First-principles data

## Si–Si cleavage step in silicon wet etching by aqueous HO2⁻ (cluster model Si(SiH3)F2-SiH3, no O–O cleavage), 3 further explicit waters, etchant at 1 mol/L, associative path
ωB97M-V/SMD//B3LYP-D4 results
remark: this method missed its lab check; no saddle was found, so a constrained structure stands in for it
ΔE‡_el (separated reactants → TS1, Si-O bond formation): -31.6 kJ mol⁻¹

## gas-phase ion-pair formation e⁻ + Ru(chd)(CO) → Ru(chd)⁻ + CO⁺ + e⁻, chd: 1,3-cyclohexadiene
r2SCAN-D4//ωB97X-D3(BJ) results
remark: not checked against measurements
thermodynamic threshold energy at 0 K: 16.02 eV

## Si(001)-(2×1):H surface, apart from the reacting sites, reaction SiHCl(g) → SiHCl* (addition to dangling bonds; the Si atom bridges the two sites) at the two atoms of one dimer (bare Si and bare Si), 2.36 nm² cell
HSE06-D3(BJ)//r2SCAN+rVV10 with a CCSD(T) cluster correction results
remark: not checked against measurements
E(product) − E(separated reactants): -3.11 eV

## H interstitial in amorphous In-Zn-O (In:Zn = 1:2), 156-atom sample no. 3
DD-PBE0 + transition-state theory with r2SCAN prefactors results
remark: a learned potential made the glass; the activation energy is too high, to judge by measurements
activation energy for defect diffusion (charge +1, 100–400 °C): 1.47 eV
log10 D0 (cm²/s), q = +1, 100–400 °C: -0.3

## polar orthorhombic (Pca21) Hf0.5Zr0.5O2 with Sc on 6.25% of the cation sites and compensating vacancies on 1.56% of the O sites, (111) film at +2% biaxial strain, one quasi-random Hf15Zr15Sc2O63 cell, single domain, axis 1 the long one and 3 along the polarization as counted from fluorite
r2SCAN meta-GGA results
remark: not checked against measurements
stiffness coefficient C44: 76 GPa
stiffness coefficient C55: 55 GPa
stiffness coefficient C66: 97 GPa

## 4H-SiC (P63mc, hexagonal), Ni(Si) center, 4H polytype, charge -2, spin 1, on the hexagonal site of Si, about C3v symmetry, nucleus: Ni with 4 C at 2.01 to 2.03 Å, part of the defect and with the most spin
PBEsol on HSE06 geometries results
remark: not checked against measurements
NQCC of ⁶¹Ni: -45.2 MHz

## gas-phase ion-pair formation e⁻ + W(OMe)2 → W(OMe)⁺ + OCH3⁻ + e⁻
r2SCAN-D4//ωB97X-D3(BJ) results
remark: not checked against measurements; a ground state's spin is unsure
thermodynamic threshold energy at 0 K: 10.31 eV

## gas-phase dissociation SiMeBr2 → SiMeBr + Br
B2GP-PLYP-D3(BJ)//ωB97X-D3(BJ) results
remark: not checked against measurements
bond cleavage energy at 0 K: 2.70 eV

## the gas-phase dissociative electron attachment e⁻ + MoCpMe(CO) → MoCp(CO) + CH3⁻
r2SCAN-D4//ωB97X-D3(BJ) results
remark: not checked against measurements; a ground state's spin is unsure
thermodynamic threshold energy at 0 K: 2.51 eV

## free-standing brookite TiO2(001) slab with 6 cation layers, indexed on a 9.2 × 5.4 × 5.1 Å cell, at -2% biaxial strain, bare
r2SCAN+rVV10 results
remark: this method missed its lab check
percentage change from bulk in the separation of cation layers 1 and 2 (labelled from the surface inwards, mean of upper and lower faces): -2.9 %
percentage change from bulk in the separation of cation layers 2 and 3 (labelled from the surface inwards, mean of upper and lower faces): 1.7 %
percentage change from bulk in the separation of cation layers 3 and 4 (labelled from the surface inwards, mean of upper and lower faces): -0.4 %

## free pair of neutral rhodium and rhenium atoms, lowest electronic state found, classical scattering by the repulsive part of the potential, by centre-of-mass energy
scalar-relativistic CCSD(T) results
remark: not checked against measurements; less sure, as one determinant describes the pair poorly
diffusion cross section at 100 eV: 4.82 Å²

## monoclinic HfO2 (P21/c), Ir on Hf's site, net spin 1 μB at charge 0 and 0 μB at charge -1
DD-r2SCAN results
remark: such values missed their lab check
vertical emission energy for radiative capture of an electron by the defect in charge state 0: 2.65 eV
vertical defect-to-conduction-band transition energy, initial charge -1: 4.42 eV

## clean Ru(0001) surface, surface Ru atom (bonded to 9 Ru, and to N of the adsorbate; 0.1 Å above the adsorbate-free surface's top heavy atom; one of 4 alike) beside the adsorbed product of the step N2H4 → NH2* + NH2* (N2H4 dissociates at its N-N bond), coverage 0.99 per nm²
r2SCAN ΔSCF on r2SCAN+rVV10 geometries results
remark: the product may have lower forms
Ru 3d5/2 core-electron binding energy (CEBE) from EF on a scale anchored to one measured line: 279.84 eV
Ru 3d5/2 binding energy shift relative to the substrate peak: -0.16 eV
initial-state contribution to the substrate-referenced ruthenium 3d5/2 binding-energy shift: -0.10 eV
final-state contribution to the Ru 3d5/2 core-level shift relative to the substrate peak: -0.06 eV

## an isolated pair of neutral Fe and Pb atoms, lowest electronic state found, head-on collision, by centre-of-mass energy
scalar-relativistic ωB97M-V results
remark: not checked against measurements
apsis of the collision at 300 eV: 0.897 Å
apsis of the collision at 1000 eV: 0.661 Å
apsis of the collision at 3000 eV: 0.4819 Å

## corundum (Al2O3), O(i)–O(i) center, in its lowest form at each charge
HSE06 hybrid DFT results
remark: the supercell may bias an open shell's anisotropy; not checked against measurements
P_min (q = +1, EF at VBM), lowest principal value of the elastic dipole tensor Pij (P > 0 for expansion): 25.8 eV
middle principal elastic dipole moment at charge +1, Fermi level at VBM (sign convention: positive expands the crystal): 31.2 eV
highest principal component of the elastic dipole tensor, P_max (charge state +1, Fermi level at the valence band maximum, positive for expansion of the host): 40.4 eV

## HN(CH3)2 adsorbed on the Ni/Si termination of NiSi(111)
detailed balance with unit sticking on rev-vdW-DF2 results
remark: this method missed its lab check on binding energies
common logarithm of the desorption rate coefficient k_des in s⁻¹ at 200 °C: 1.8
common logarithm of the desorption rate coefficient k_des in s⁻¹ at 300 °C: 4.4
common logarithm of the desorption rate coefficient k_des in s⁻¹ at 400 °C: 6.2

## amorphous InGaZnO4 (cooled at 3 K/ps), O atom (of a hydroxyl; neighbours Zn at 2.00 Å (which has 5 O), Zn at 2.05 Å (4 O), In at 2.21 Å (5 O); H at 1.001 Å; 1.0 Å from the defect) at interstitial H (charge +1; as a hydroxyl; nearest metals Zn at 2.4 Å, Zn at 2.4 Å, In at 2.5 Å, Ga at 2.6 Å and Ga at 2.9 Å)
LAK ΔSCF on r2SCAN geometries results
remark: a learned potential made the glass; includes a lasting rearrangement of the glass; without the cell's charged background, about 0.2 eV higher per unit of positive charge
core-electron binding energy shift ΔCEBE of O 1s from the O mean in the defect-free film: 1.42 eV

## an isolated pair of neutral Ar and Ca atoms, lowest electronic state found, positive if the Ca end is positive
scalar-relativistic r2SCAN results
μ at 1.8 Å separation: -1.41 D
μ at 2 Å separation: -2.26 D
μ at 2.2 Å separation: -2.79 D
μ at 2.4 Å separation: -3.02 D
μ at 2.6 Å separation: -2.98 D
μ at 2.8 Å separation: -2.74 D

## bare TiN(100) slab, bis(ethylbenzene)molybdenum adsorbed on a full inhibitor layer of butylphosphonic acid (bound by BuPO3H2 → PC4H10O3* + ½ H2; 5.6 per nm²), 1.78 nm² cell, gas at 10 Pa
transition-state theory on rev-vdW-DF2//r2SCAN+rVV10 results
remark: not checked against measurements; with estimated vibrations
common logarithm of the fraction of sites occupied by the intact molecule at equilibrium at 250 °C, disregarding reactions: -10.9

## reaction of HF with Si(SiH3)(OSiH3)3 in water to give SiF(OSiH3)3 and SiH4, undissociated molecules at 1 mol/L in pure water, no explicit solvent
ωB97M-V/C-PCM//B3LYP-D4 results
remark: checked against only a few measurements
Gibbs free energy of reaction at 25 °C: -160.0 kJ mol⁻¹

## decomposition of chemisorbed or physisorbed CH3C(CH3)NCCH to surface-bound CH3C(CH2)NCCH and H on Co/Si-terminated CoSi(100)
optB88-vdW//rev-vdW-DF2 results
remark: the same calculation in rev-vdW-DF2 missed its lab check
forward barrier Ea,fwd, referenced to the adsorbed reactant: 0.58 eV
ETS relative to the gas-phase reactant: -2.00 eV

## ReAl6 (Cmcm, orthorhombic)
RPBE results
remark: not checked against measurements
ballistic conductance per unit area across the (111) plane: 0.247 ×10¹⁵ S/m²
mean ballistic G/A, averaged over all planes: 0.251 ×10¹⁵ S/m²

## reaction WO2Cl2(g) + 5/3 Si3H8(g) → WSi2(s) + SiCl2(g) + 2 SiO(g) + 20/3 H2(g)
r2SCAN+rVV10//rev-vdW-DF2 results
remark: this method missed its lab check, putting depositions too far uphill
ΔE_elec of reaction: 2.49 eV
reaction Gibbs energy at 200 °C with all gaseous species at partial pressures of 1 bar: -1.60 eV
reaction Gibbs energy at 300 °C with all gaseous species at partial pressures of 1 bar: -2.37 eV
reaction Gibbs energy at 400 °C with all gaseous species at partial pressures of 1 bar: -3.14 eV

## loss of the CH3C(CH2)(CH3)N ligand from Mo(CH3C(CH2)(CH3)N)* to the Mo(110) surface, leaving Mo*
optB88-vdW//rev-vdW-DF2 results
remark: the same calculation in rev-vdW-DF2 missed its lab check; an earlier saddle may be higher
forward barrier Ea,fwd, referenced to the adsorbed reactant: 0.25 eV

## Ge(OH)3-OSiH3 + H3O⁺ acid hydrolysis reaction (aqueous, Ge-O cleavage, SiGe oxide cluster model), 3 further explicit waters, etchant at 1 mol/L, associative path
ωB97M-V/SMD//B3LYP-D4 results
remark: this method missed its lab check; in ωB97M-V/SMD it lies below a neighboring minimum, so is no barrier from that side; probably too high, as the hydronium must stay beside the bond
Gibbs free energy of the second transition state (H transfer) relative to the separated reactants at 25 °C: 50.6 kJ mol⁻¹

## (101) surface of α-cristobalite SiO2 with a single-silanol density of 4.9 nm⁻², etch step (*O)3SiBr + H2O(g) → (*O)3Si(OH) + HBr(g) (H2O replacing Br), 1.63 nm² cell
transition-state theory on rev-vdW-DF2//r2SCAN+rVV10 results
remark: r2SCAN+rVV10 missed its lab check on barriers; a higher saddle may lie on the way
log10 of the elementary-step rate per free surface site in s⁻¹ from the gas at p = 1 Torr and T = 25 °C: -6.3
log10 of the elementary-step rate per free surface site in s⁻¹ from the gas at p = 1 Torr and T = 250 °C: -3.1
log10 of the elementary-step rate per free surface site in s⁻¹ from the gas at p = 1 Torr and T = 600 °C: -1.3
log10(k/s⁻¹) for barrier crossing from the adsorbed state at 25 °C: -5.0
log10(k/s⁻¹) for barrier crossing from the adsorbed state at 250 °C: 1.9
log10(k/s⁻¹) for barrier crossing from the adsorbed state at 600 °C: 5.6

## Janus 2H MoSSe monolayer (no substrate) with substitutional O_S
dielectric-dependent range-separated hybrid r2SCAN results
remark: a charge is only barely stable
charge state with the lowest formation energy at midgap EF: 0.00 e
highest thermodynamically stable charge state: 1 e
stable charge state, min.: 0.00 e

## regular In–O bond near the interface between amorphous InGaZnO4 and amorphous Al2O3 on top of it, 3.3 Å into the amorphous InGaZnO4 from interface 2, total charge 0, reaction: In-O + H2 → In-H + H-O
HSE06 + transition-state theory with a kT/h prefactor results
remark: one path at one site in one model; may include a change elsewhere in the stack; the products have a lower arrangement; not checked against measurements
decadic logarithm of the ZPVE-corrected rate constant of the reverse reaction in s⁻¹ at 125 °C: 9.6
decadic logarithm of the ZPVE-corrected rate constant of the reverse reaction in s⁻¹ at 400 °C: 11.2

## O interstitial in amorphous In-Ga-Zn-O (In:Ga:Zn = 1:3:2), at a site where it rests at charge 0 as a peroxide ion, with O bonded to Ga at 1.87 Å, Zn at 2.07 Å, and O bonded to In at 2.19 Å, In at 2.25 Å, Fermi level at the conduction band minimum, against ½O2
HSE06 hybrid DFT results
remark: a learned potential made the glass; not checked against measurements, and a related check on crystals missed; one site in one model
formation energy of the defect in the 0 charge state: 1.03 eV
formation energy of the defect in the -2 charge state: -1.52 eV

## gaseous CrO2⁺, doublet, cation of: chromium dioxide
ωB97X-D3(BJ) results
ω_harm (mode 1 of 3, numbered by increasing wavenumber): 395 cm-1
ω_harm (mode 2 of 3, numbered by increasing wavenumber): 1012 cm-1
ω_harm (mode 3 of 3, numbered by increasing wavenumber): 1030 cm-1

## Cu(100), with half a layer of Cl in fourfold hollows (c(2×2)), butanethiol adsorbed, 1.01 nm² cell, gas at 10 Pa
transition-state theory on r2SCAN+rVV10 results
remark: not checked against measurements
common logarithm of the fraction of sites occupied by the intact molecule at equilibrium at 250 °C, disregarding reactions: -9.0

## amorphous InGaZnO_x (In/Ga/Zn molar ratio 3/1/1), In atom (neighbours O at 2.10, 2.14, 2.20 and 2.28 Å; H at 1.81 Å; nearest metal Zn at 2.92 Å; 1.81 Å from the defect) at interstitial H (charge -1; as H on metal; nearest metals In at 1.8 Å, Ga at 1.9 Å, In at 2.8 Å, In at 3.0 Å and In at 3.2 Å)
r2SCAN meta-GGA results
remark: not checked against measurements; a learned potential made the glass; usually not the lowest form at this charge; without the cell's charged background, about 0.2 eV higher per unit of positive charge; with the core hole its sign may differ
initial-state chemical shift of the In 1s binding energy from its mean in the defect-free film: 0.01 eV
In 1s binding energy shift without final-state effects, relative to the same atom in the absence of the defect: -0.17 eV